First-principles data

According to r2SCAN+rVV10, TlAg2SrCl8 (space group P2/m) has a splitting between the top valence band and the next same-spin band of 0.07 eV. According to DFT (r2SCAN), PuTcF7 (space group P21) has a splitting between the top valence band and the next same-spin band of 0.00 eV and an E_VBM − E_VBM(opposite spin) of 1.95 eV. According to r2SCAN+U, TlUBr5 (space group C2/c) has a splitting between the top valence band and the next same-spin band of 0.00 eV. According to r2SCAN+U, Mg2CoWO6 (space group P21/c) has a splitting between the top valence band and the next same-spin band of 0.00 eV. According to r2SCAN+U, Ca2TaMoO6 (space group P21/c) has a splitting between the top valence band and the next same-spin band of 0.16 eV. According to r2SCAN+U, ferrous titanate (FeTiO3) (space group Cc) has a splitting between the top valence band and the next same-spin band of 1.13 eV. At the r2SCAN+U level, BFN (Ba2FeNbO6) (space group Fm-3m) shows a splitting between the top valence band and the next same-spin band of 0.00 eV. According to r2SCAN+rVV10, Cs2RbRhO2 (space group Pnnm) has a splitting between the top valence band and the next same-spin band of 0.00 eV. At the r2SCAN+rVV10 level, K5CoO2Te (space group P4/mmm) shows a splitting between the top valence band and the next same-spin band of 0.02 eV. At the DFT (r2SCAN) level, LaCm3O4Cl4 (space group Amm2) shows a splitting between the top valence band and the next same-spin band of 0.04 eV. At the DFT (r2SCAN) level, manganese germanium nitride (MnGeN2) (space group Pna21) shows a splitting between the top valence band and the next same-spin band of 0.10 eV. At the r2SCAN+U+rVV10 level, Tl2MnPuCl8 (space group P2/m) shows a splitting between the top valence band and the next same-spin band of 0.26 eV.